Computed values

the gas-phase reaction CF2Cl2 → CF2Cl + Cl was studied in PBE0-D3(BJ), where its interatomic distance from carbon to the chlorine atom of the leaving ligand in the reactant equals 1.758 Å, its Σ(Wiberg-Mayer bond orders) to the leaving ligand equals 1.00, its inverse compliance constant of the breaking bond equals 296 N/m, its q_Bader(LG), reactant (LG = leaving group) equals -0.14 e and its electronic bond dissociation energy without fragment relaxation equals 348 kJ/mol.